{"formula": "aqueous cleavage of the Si-F bond of Si(SiH3)3-F (a cluster model of silicon after a halogen's etch) by water (helped by F⁻)", "case": "3 further explicit waters, etchant at 1 mol/L, associative path", "xc": "ωB97M-V/SMD//B3LYP-D4", "remark": "this method missed its lab check", "electronic energy of the reactant complex relative to the separated reactants [kJ/mol]": -38.6, "electronic energy of the first transition state relative to the separated reactants (Si-O forms and 2 H transfers) [kJ/mol]": -3.6, "electronic energy of the intermediate relative to the separated reactants (adduct) [kJ/mol]": -19.8, "electronic energy of the second transition state relative to the separated reactants (Si-F breaks) [kJ/mol]": -9.4, "electronic energy of the product complex relative to the separated reactants [kJ/mol]": -32.1}
{"formula": "Ge-H bond cleavage in Ge(SiH3)(OH)2-H (SiGe cluster model) by aqueous OH⁻", "case": "3 further explicit waters, etchant at 1 mol/L, associative path", "xc": "ωB97M-V/SMD//B3LYP-D4", "remark": "this method missed its lab check", "electronic energy of the reactant complex relative to the separated reactants [kJ/mol]": -54.7, "electronic energy of the first transition state relative to the separated reactants (Ge-O forms and H transfer) [kJ/mol]": -32.4, "electronic energy of the first intermediate relative to the separated reactants (adduct) [kJ/mol]": -55.7, "electronic energy of the second transition state relative to the separated reactants (Ge-H breaks) [kJ/mol]": 18.7, "electronic energy of the second intermediate relative to the separated reactants (with the bond broken and a new group on the center) [kJ/mol]": 12.7, "electronic energy of the third transition state relative to the separated reactants (H transfer) [kJ/mol]": 25.3}
{"formula": "the aqueous cleavage of the Sn-O bond of Sn(OH)3-OSn(OH)3 (a cluster model of SnO2) by two HF", "case": "3 further explicit waters, etchant at 1 mol/L, its parts already together, a path on which the metal first binds the new group", "xc": "ωB97M-V/SMD//B3LYP-D4", "remark": "this method missed its lab check; includes the metal's uptake of water; the metal may hold too few waters; forms with a further bridge, which can be much lower, were left out", "electronic energy of the reactant complex relative to the separated reactants [kJ/mol]": -162.2, "electronic energy of the first transition state relative to the separated reactants (Sn-F forms and H transfer) [kJ/mol]": -148.8, "electronic energy of the first intermediate relative to the separated reactants (with the bond whole and a new group other than water on the metal) [kJ/mol]": -219.1, "electronic energy of the second transition state relative to the separated reactants (Sn-F forms and H transfer) [kJ/mol]": -175.4, "electronic energy of the second intermediate relative to the separated reactants (with the bond whole and a new group other than water on the metal) [kJ/mol]": -251.7, "electronic energy of the third transition state relative to the separated reactants (Sn-O breaks) [kJ/mol]": -193.9}
{"formula": "Si–N bond-breaking reaction between HF2⁻ and a cluster mimicking silicon nitride (Si(NH2)F2-NHSiH3) under aqueous conditions", "case": "3 further explicit waters, etchant at 1 mol/L, associative path", "xc": "ωB97M-V/SMD//B3LYP-D4", "remark": "this method missed its lab check", "electronic energy of the reactant complex relative to the separated reactants [kJ/mol]": -33.1, "electronic energy of the first transition state relative to the separated reactants (Si-F forms and H transfer) [kJ/mol]": -30.3, "electronic energy of the first intermediate relative to the separated reactants (adduct) [kJ/mol]": -73.5, "electronic energy of the second transition state relative to the separated reactants (2 H transfers) [kJ/mol]": -43.2, "electronic energy of the second intermediate relative to the separated reactants (adduct) [kJ/mol]": -82.9, "electronic energy of the product complex relative to the separated reactants [kJ/mol]": -173.3}
{"formula": "the aqueous cleavage of the Si-Si bond of SiH(OH)2-SiH3 (a cluster model of silicon) by HF2⁻", "case": "3 further explicit waters, etchant at 1 mol/L, associative path", "xc": "ωB97M-V/SMD//B3LYP-D4", "remark": "this method missed its lab check", "electronic energy of the reactant complex relative to the separated reactants [kJ/mol]": -50.2, "electronic energy of the first transition state relative to the separated reactants (Si-F forms) [kJ/mol]": -12.6, "electronic energy of the first intermediate relative to the separated reactants (adduct) [kJ/mol]": -33.5, "electronic energy of the second transition state relative to the separated reactants (Si-Si breaks) [kJ/mol]": -6.8, "electronic energy of the second intermediate relative to the separated reactants (with the bond broken and a new group on the center) [kJ/mol]": -27.8, "electronic energy of the third transition state relative to the separated reactants (H transfer) [kJ/mol]": -18.2}
{"formula": "breaking of the Si-O bond in a cluster model of SiO2, SiF3-OSi(OH)3, on reaction with H3PO4 in the aqueous phase", "case": "3 further explicit waters, etchant at 1 mol/L, associative path", "xc": "ωB97M-V/SMD//B3LYP-D4", "remark": "this method missed its lab check", "electronic energy of the reactant complex relative to the separated reactants [kJ/mol]": -56.7, "electronic energy of the first transition state relative to the separated reactants (Si-O forms and H transfer) [kJ/mol]": -56.8, "electronic energy of the first intermediate relative to the separated reactants (adduct) [kJ/mol]": -74.8, "electronic energy of the second transition state relative to the separated reactants (Si-O forms) [kJ/mol]": -40.0, "electronic energy of the second intermediate relative to the separated reactants (adduct) [kJ/mol]": -67.3, "electronic energy of the third transition state relative to the separated reactants (H transfer) [kJ/mol]": -59.6}
{"formula": "aqueous cleavage of the Si-N bond of Si(OPO(OH)2)(OH)2-NHSiH3 (a cluster model of nitride in phosphoric acid) by H3PO4", "case": "3 further explicit waters, etchant at 1 mol/L, associative path", "xc": "ωB97M-V/SMD//B3LYP-D4", "remark": "this method missed its lab check", "electronic energy of the reactant complex relative to the separated reactants [kJ/mol]": -73.1, "electronic energy of the first transition state relative to the separated reactants (Si-O forms and 2 H transfers) [kJ/mol]": -69.3, "electronic energy of the intermediate relative to the separated reactants (adduct) [kJ/mol]": -113.3, "electronic energy of the second transition state relative to the separated reactants (Si-N breaks) [kJ/mol]": -77.3, "electronic energy of the product complex relative to the separated reactants [kJ/mol]": -145.0}
{"formula": "aqueous-phase rupture of the Ge–N linkage in Ge(OH)3-NHGe(OH)3, a molecular model of surface-oxidised germanium nitride, by HF together with H3O⁺", "case": "3 further explicit waters, etchant at 1 mol/L, its parts already together, associative path", "xc": "ωB97M-V/SMD//B3LYP-D4", "remark": "this method missed its lab check", "electronic energy of the reactant complex relative to the separated reactants [kJ/mol]": -70.3, "electronic energy of the first transition state relative to the separated reactants (Ge-F forms) [kJ/mol]": -68.6, "electronic energy of the intermediate relative to the separated reactants (adduct) [kJ/mol]": -125.1, "electronic energy of the second transition state relative to the separated reactants (Ge-N breaks) [kJ/mol]": -84.0, "electronic energy of the product complex relative to the separated reactants [kJ/mol]": -134.4}